RhBO3 (R-3c): calculated and measured properties

Lattice constant a
- calculated, DFT (PBEsol): 4.64 Å
- calculated, r2SCAN meta-GGA: 4.657 Å
- lab: 4.615 Å (calcite)

Lattice constant c
- calculated, r2SCAN meta-GGA: 14.43 Å
- calculated, DFT (PBEsol): 14.28 Å
- lab: 14.349 Å (calcite)